Simulation summary

With HSE, we obtain for a Pd_{Al} center in w-aluminum nitride (spin-polarized, total moment 1 μB at charge state -2 and 0 μB at charge state -3) (remark: such energies were too low in their lab check) an E_em for electron capture at q = -2 (vertical, if radiative) of 0.32 eV, a vertical photoionization energy for electron emission from charge state -3 of 1.97 eV, a vertical transition energy for radiative hole capture, initial charge state -3 of 3.63 eV and a vertical absorption energy for exciting a valence band electron to the defect at charge -2 of 5.28 eV.
Calculations on a free-standing (001) film of 6 cation layers cut from monoclinic (P21/c) Hf0.5Zr0.5O2 (Hf and Zr in alternate planes, 2×1 cell, bare, doped with 1 Ba for Hf and 1 O vacancy per 53 Å² cell, dopants in the second cation layer at the face with the lower vacuum level before doping) with r²SCAN+rVV10 (remark: not checked against measurements) yield an average bond-vector distortion on doping, cation layer 1 counted from the higher-vacuum-level face of the undoped film of 0.02 Å, an average bond-vector distortion on doping, cation layer 2 counted from the higher-vacuum-level face of the undoped film of 0.02 Å, an average bond-vector distortion on doping, cation layer 3 counted from the higher-vacuum-level face of the undoped film of 0.05 Å, an average bond-vector distortion on doping, cation layer 4 counted from the higher-vacuum-level face of the undoped film of 0.14 Å, an average bond-vector distortion on doping, cation layer 5 counted from the higher-vacuum-level face of the undoped film of 0.60 Å and an average bond-vector distortion on doping, cation layer 6 counted from the higher-vacuum-level face of the undoped film of 0.81 Å.
With rev-vdW-DF2, we obtain for adsorbed atomic Cl on Al/Co-terminated, (110)-oriented CoAl predosed with Co to a coverage of 17.6 × 10¹⁴ adatoms/cm² (slab area 0.91 × 10⁻¹⁴ cm² per cell) (remark: this method missed its lab check on clean surfaces) a ΔE_ads (negative for stable adsorption) of -4.06 eV and a change in adsorbate binding energy from the clean surface (positive = weakened, negative = strengthened) of -0.25 eV.
With optB88-vdW//rev-vdW-DF2, we obtain for CF3C(O)CHC(CF)O adsorbed on the Al/Cu-terminated (101) surface of θ-CuAl2 (remark: the same calculation in rev-vdW-DF2 missed its lab check) a formation energy with H2O(g), CH4(g), HF(g) and H2(g) as reference species of 6.74 eV.
With ωB97X-D3(BJ), we obtain for the transition state of the gas-phase reaction Hf(CH3)2Cp2 + Si(OH)3(Si(OH)3) → Hf(Si(OH)3)(CH3)2Cp + Si(OH)3(cyclo[CHCHCHCHCH]) (singlet path; second reactant: a molecular model of an oxygen vacancy, which is an Si-Si bond; surface modeled: silica) (remark: another of the model's groups binds in the highest saddle, which may lie too low) an interatomic distance R(Hf-C) of the cleaving bond of 3.16 Å, a Hf-C Mayer bond order (breaking bond) of 0.24, a breaking-bond distance r(Si–Si) of 2.32 Å, a Mayer bond order (MBO) of the Si–Si bond being broken of 0.83, a r_Hf–Si (forming bond) of 3.11 Å and a Mayer bond order of the forming Hf-Si bond of 0.06.
With LAK on r²SCAN geometries, we obtain for an O atom (bonded to 1 In and 2 Ga; 2.83 Å from the defect) at interstitial H (charge -1; as H on metal; nearest metals Ga at 1.6 Å, Zn at 1.8 Å, Ga at 3.1 Å, In at 3.2 Å and Ga at 3.3 Å) in amorphous indium gallium zinc oxide with an atomic ratio of In:Ga:Zn = 1:3:2 (remark: such values missed their lab check; a learned potential made the glass; usually not the lowest form at this charge) a ¹⁷O quadrupolar coupling constant C_Q of 4.75 MHz.
With PBEsol on r²SCAN+rVV10 geometries, we obtain for a freestanding TiO2 thin film with (001) surfaces and 6 cation layers derived from the orthorhombic α-PbO2-type structure (Pbcn) (indices based on a 4.5 × 5.5 × 4.9 Å unit cell, 2×1 supercell, coverage of 3 H2O per 50 Å² on each side) (remark: the same calculation in r2SCAN+rVV10 missed its lab check) a surface formation energy (mean of both faces, relative to the crystal and free H2O at 0 K) of -0.04 J/m² and a [E(slab + n H2O) − E(bare slab) − n E(H2O)]/n of -1.286 eV.
Calculations on a Zn atom (neighbours O at 1.95, 1.97 and 2.12 Å; H at 1.57 Å; nearest metal Zn at 2.79 Å; 1.57 Å from the defect) at interstitial H (charge -1; as H on metal; nearest metals Zn at 1.6 Å, Zn at 1.9 Å, Zn at 2.7 Å, Ga at 2.9 Å and Zn at 3.3 Å) in amorphous indium gallium zinc oxide with an atomic ratio of In:Ga:Zn = 1:3:6 with HSE06 on r²SCAN geometries (remark: such values missed their lab check; a learned potential made the glass; usually not the lowest form at this charge; includes a lasting rearrangement of the glass) yield an electric quadrupole interaction constant C_Q(⁶⁷Zn) of 29.2 MHz and an EFG asymmetry parameter η of 0.70.
Calculations on an O atom (bonded to 1 In and 3 Zn; 3.39 Å from the defect) at interstitial H (charge +1; as a hydroxyl; nearest metals Zn at 2.2 Å, Zn at 2.5 Å, In at 2.6 Å, In at 2.6 Å and In at 2.8 Å) in non-crystalline In-Zn oxide of metal composition In:Zn = 1:2 with r²SCAN (remark: not checked against measurements; a learned potential made the glass; without the cell's charged background, about 0.2 eV higher per unit of positive charge; with the core hole its sign may differ) yield an initial-state O 1s core-level shift (CLS) from the mean O binding energy in the defect-free film of -0.18 eV and an initial-state O 1s core-level binding energy shift relative to the same atom in the defect-free structure of 0.09 eV.
Calculations on a Zn atom (bonded to 3 O; to 5 O without the defect; 3.36 Å from the defect) at interstitial H (charge -1; as H on metal; nearest metals In at 1.8 Å, In at 1.9 Å, Zn at 2.8 Å, Ga at 2.9 Å and Zn at 3.2 Å) in amorphous indium gallium zinc oxide with an atomic ratio of In:Ga:Zn = 5:1:3 with r²SCAN (remark: not checked against measurements; a learned potential made the glass; usually not the lowest form at this charge; without the cell's charged background, about 0.2 eV higher per unit of positive charge; with the core hole its sign may differ) yield an initial-state Zn 1s core-level shift (CLS) from the mean Zn binding energy in the defect-free film of 0.70 eV and an initial-state Zn 1s core-level binding energy shift relative to the same atom in the defect-free structure of 0.74 eV.
With DD-RSH-CAM, we obtain for a Ru_{Mg} center in ordered Mg0.25Zn0.75Se (P-43m, cubic) (chemically ordered alloy) a luminescence band width at 300 K for capture of a hole by the defect with charge -1 of 0.25 eV.
Calculations on an O atom (bonded to 2 Ga and 1 Zn at 1.84 to 1.96 Å) in non-crystalline Ga-Zn oxide of metal composition Ga:Zn = 2:1 (pristine, quenched model 7) with HSE06 on r²SCAN geometries (remark: such values missed their lab check; a learned potential made the glass; the sign means little, as η is near 1) yield a ¹⁷O quadrupolar coupling constant C_Q of 3.16 MHz.